First-principles data

formula	space group	theory	result
Br2 Cl1 P1 Zn3	Pm	HSE06	theoretical direct band gap 2.83 eV; theoretical band-gap energy (incl. SOC) 2.83 eV
Hf2 N6 Na3 Np1	C2/m	r2SCAN	theoretical direct band gap 0.82 eV; theoretical band-gap energy (incl. SOC) 0.55 eV
Tl2MgSnSe4	I-42m	HSE06	theoretical direct band gap 1.07 eV; theoretical band-gap energy (incl. SOC) 0.87 eV; theoretical spin-orbit-corrected direct band-gap energy 0.87 eV
K3PoF	Pm-3m	r²SCAN+rVV10	theoretical direct band gap 2.50 eV; theoretical band-gap energy (incl. SOC) 1.89 eV